DFT results

| Crystal | Space group | System | Functional | Result |
|---|---|---|---|---|
| YTiN | P4/nmm | - | r²SCAN | cell volume per atom 16.1 Å³/atom |
| V$_3$Se$_4$S$_2$ | P-6m2 | - | r²SCAN+rVV10 | ΔE$_f$ -0.90 eV/atom |
| iridium tungsten oxide Ir$_2$WO$_6$ | Pbcn | - | B3LYP | theoretical VBM–CBM gap 1.89 eV |
| sodium vanadium oxide NaV$_3$O$_6$ | P6$_3$/m | compare: mixture | BEEF-vdW against the same mixture relaxed again | ΔE vs. competing-phase mixture (BEEF-vdW) 47 meV per atom |
| W-Bi compound WBi$_3$ | P3m1 | - | r²SCAN+rVV10 | ΔE$_f$ 0.05 eV/atom |
| Y2Ge3N4 | P21/c | - | r²SCAN | cell volume per atom 15.3 Å³/atom |
| Nb2RuTe6 | C2/m | - | r²SCAN+rVV10 | ΔE$_f$ -0.44 eV/atom |
| manganese iron boride MnFeB | P6$_3$mc | - | PBEsol | rigidity modulus 180 GPa; modulus of elasticity in tension 452 GPa |